GGA-PBEsol gives SnSi₂O₆ (space group C2) (keeping the GeSi₂O₆ lattice) a computed smallest direct gap of 3.441 eV.
GGA-PBE gives ZrTiN₂ (space group P4/mmm) a bulk modulus of 256 GPa.